According to transition-state theory on ωB97M-V//r²SCAN+rVV10, the reaction [C2H2N3]* + HfCp(NMe2)3 → NMe2* + [C2H2N3]Hf(C5H5)(NMe2)2 (HfCp(NMe2)3 = (cyclopentadienyl)tris(dimethylamido)hafnium) at a full inhibitor layer of 1,2,4-triazole (bound by triazole + OH* → C2H2N3* + H2O; 3.4 per nm²), less one molecule per cell, on amorphous SiO2 with 4.1×10¹⁴ OH/cm² (surface cell area 1.45 nm², p = 10 Pa) (remark: not checked against measurements; a higher saddle may lie on the way; an unconfirmed saddle; one patch of a glass that a learned potential made; the slab has a lower form; with estimated vibrations) has a log10 of the rate constant from the adsorbed state in s⁻¹ at 250 °C of 5.5.
According to transition-state theory on HSE06-D3(BJ)//r²SCAN+rVV10, the reaction RuO4 → RuO4* (in which the surface's Si-N bond parts) at a full inhibitor layer of acetic acid (bound by AcOH + NH2* → C2H3O2* + NH3; 4.3 per nm²), less one molecule per cell, on amorphous Si3N4, surface groups: 4.3 NH2/nm² + 4.3 NH/nm² (surface cell area 1.16 nm², p = 10 Pa) (remark: not checked against measurements; an upper limit; from a constrained structure, not a true saddle; its edge-sharing tetrahedra may be unusually reactive; one patch of a glass that a learned potential made; other bonds change too; the slab has a lower form; the true top may be higher; with estimated vibrations) has a log10 of the rate constant from the adsorbed state in s⁻¹ at 250 °C of 1.1.